Q: What does HISS give for interstitial H near the SiO2/Si0.5Ge0.5(001) interface, with the Si0.5Ge0.5 strained to Si (within amorphous SiO2, 5.4 Å off interface 1, attached to 1 O in charge state q = +1, to 1 Si in charge state q = -1) (remark: one site in one model; shallow levels aren't counted; its depth differs with its charge)?
A: The lowest-energy charge state with the Fermi level at the Si0.5Ge0.5 valence band edge is 1 e and the stable charge state at the CBM of Si0.5Ge0.5 is -1 e.